First-principles data

- zincblende gallium(III) nitride(110) (F4̄3m), 14.6 Å film: PBEsol mean nearest-neighbour (NN) spacing 1.919 Å, slab thickness between the outermost nuclei 12.79 Å, closest atom–atom distance 1.844 Å